First-principles data

r²SCAN run on HfRhPdSn (space group F-43m, no. 216) finished: formation energy = -0.74 eV atom⁻¹
r²SCAN run on Ba2TaNb4O9 (space group P4/mmm) finished: optical absorption per unit volume of a small spherical particle in water between 400 and 700 nm = 19 μm²/μm³, optical absorption per unit volume of a small spherical particle in water between 700 and 1350 nm = 8.3 μm²/μm³
r²SCAN run on ErCoSi2 (space group Cmcm, no. 63) finished: optical absorption per unit volume of a small spherical particle in water between 400 and 700 nm = 17 μm²/μm³, optical absorption per unit volume of a small spherical particle in water between 700 and 1350 nm = 7.8 μm²/μm³
r2SCAN+rVV10 run on Rb2HgSnTe4 (space group I-42m) finished: basal-plane hole effective mass = 0.91 m₀, hole effective mass along the c axis = 1.1 m₀
r²SCAN run on Cu2Ag (space group I4/mmm, no. 139) finished: Cu 3d orbital occupancy per atom = 9.8, occupied Cu 3d band centre relative to E_F = -2.92 eV, Ag 4d orbital occupancy per atom = 9.9, occupied Ag 4d band centre relative to E_F = -4.92 eV
r²SCAN run on CrCoNiGa (space group F-43m, no. 216) finished: Cr 3d orbital occupancy per atom = 5.1, occupied Cr 3d band centre relative to E_F = -1.83 eV, Co 3d orbital occupancy per atom = 7.9, occupied Co 3d band centre relative to E_F = -2.05 eV, Ni 3d orbital occupancy per atom = 8.8, occupied Ni 3d band centre relative to E_F = -2.40 eV
r2SCAN+rVV10 run on C14H12O4S (space group Cc, no. 9) finished: calculated E_g = 2.77 eV
r2SCAN+rVV10 run on YInSn2Cl8 (space group P-1, no. 2) finished: calculated E_g = 3.02 eV
r2SCAN+rVV10 run on K2La2PaSe6 (space group C2/m, no. 12) finished: μ_0M_s = 0.031 T
r²SCAN run on Ti3NbS6 (space group R-3) finished: Ti 3d orbital occupancy per atom = 2.8, occupied Ti 3d band centre relative to E_F = -3.19 eV, Nb 4d orbital occupancy per atom = 4.1, S 3p orbital occupancy per atom = 4.6, occupied S 3p band centre relative to E_F = -4.27 eV
r2SCAN shifted to the HSE06 gap + spin-orbit coupling run on KTlCu2Cl4 (space group I222, no. 23) finished: a-axis refractive index at 589 nm = 1.97, refractive index at 589 nm for light polarized along b = 1.99, refractive index n_c at 589 nm = 1.99
r²SCAN run on V5C2 (space group C2/c, no. 15) finished: mean net atomic charge of V from Bader analysis = 0.76 e, mean net atomic charge of C from Bader analysis = -1.90 e
r²SCAN run on Ti2GeN (space group P6_3/mmc, no. 194) finished: magnitude of the Ge quadrupole coupling constant = 92.1 MHz, position of the highest-frequency peak in the germanium NQR spectrum = 15.3 MHz, V_zz(N) = 0.14 ×10²¹ V/m², EFG asymmetry (N) = 0.00, magnitude of the N quadrupole coupling constant = 0.068 MHz, position of the highest-frequency peak in the nitrogen NQR spectrum = 0.051 MHz
r2SCAN+rVV10 run on SrZrTe4 (space group Cmcm, no. 63) finished: closest Te–Te contact distance = 2.85 Å, Zr–Te nearest-neighbor distance = 2.86 Å, Sr–Te nearest-neighbor distance = 3.31 Å
r2SCAN+rVV10 run on KMgInBr6 (space group P-31c, no. 163) finished: calculated lowest direct bandgap = 3.45 eV
r2SCAN+U+rVV10 run on HgMnCl4 (space group R-3m, no. 166) finished: basal-plane hole effective mass = 2.1 m₀
r²SCAN run on Ba3Au2Al2 (space group Immm, no. 71) finished: cell volume per atom = 32.5 Å³ per atom
r2SCAN+U run on PbCuCo2F8 (space group Cmmm) finished: Cu–F nearest-neighbor distance = 1.94 Å, Co–F nearest-neighbor distance = 2.04 Å, Pb–F nearest-neighbor distance = 2.40 Å
HSE06 run on Rb3Cu3P2 (space group R-3m, no. 166) finished: calculated E_g = 2.12 eV
r²SCAN run on Y2Cr2Ge2C (space group C2/m, no. 12) finished: cell volume per atom = 17.4 Å³ per atom
r2SCAN+U+rVV10 shifted to the HSE06 gap run on KCdMnBr5 (space group C2/c, no. 15) finished: refractive index n for 589 nm light polarised nearly normal to the b–c plane = 1.86, refractive index at 589 nm for light polarized along b = 1.88, index of refraction at 589 nm for light polarized 8° from the c-axis = 1.91
r2SCAN+rVV10 shifted to the HSE06 gap run on C14H12N2NiO4 (space group P2_1/c, no. 14) finished: index of refraction at 589 nm for light polarized 43° from the c-axis = 1.57, refractive index at 589 nm for light polarized along b = 2.05, refractive index n at 42° from [100] (λ = 589 nm) = 2.27
r²SCAN run on ScTi4Pt5 (space group P4/mmm, no. 123) finished: Ti–Pt nearest-neighbor distance = 2.76 Å, closest Sc–Sc contact distance = 2.85 Å
r²SCAN run on SrSc2Pt2 (space group I4/mmm) finished: real part of the dielectric constant at a wavelength of 633 nm = -3.4, optical dielectric constant (imaginary part, 633 nm) = 16